DFT results

ZrSiO4 (space group I41/amd), Ca on Si's site by DFT-r2SCAN (remark: this charge state isn't settled) -> QTAIM charge of the Ca atom with the defect in the +4 charge state 1.55 e, QTAIM charge of the Ca atom with the defect in the +3 charge state 1.56 e, QTAIM charge of the Ca atom with the defect in the +2 charge state 1.51 e, QTAIM charge of the Ca atom with the defect in the +1 charge state 1.53 e, QTAIM charge of the Ca atom with the defect in the -2 charge state 1.53 e